First-principles data

compound  space group  method  calculated band gap [eV]
LaPd₆Pb  P4/mmm  WC  0.00
Ti₆P₂O  C2/m  HSE  0.00